Calculated properties

## MnIr4Ga3 in I4/mmm, neutral Mn vacancy, 32-atom cell
PBEsol results
DOS within ~0.4 eV of E$_F$: 0.346 states/eV per atom
spin polarization around the Fermi energy: 52.20 %
total spin moment per cell: 11.5 Bohr magnetons
largest local magnetic moment (spin contribution): 3.486 Bohr magnetons

## Co1 Ir2 Ni1 in P4/mmm, #123
PBEsol+SOC results
magnetic moment per atom: 0.4 μB/atom